PBEsol gives the (100) surface of KNaSmNbO5 in P4/nmm (5.6 Å film) a max. atomic spin moment m_s of 4.898 μB. vdW-DF2 predicts that ScVCr2O6 in R3 has a max. atomic spin moment m_s of 2.670 μB. HSE06 gives monoclinic CsVP2S7 in C2 a max. atomic spin moment m_s of 1.887 μB. r2SCANh predicts that rhombohedral CsKOs2F12 in R-3m has a max. atomic spin moment m_s of 2.336 μB and a median photon energy hν for optical transitions of 10.76 eV.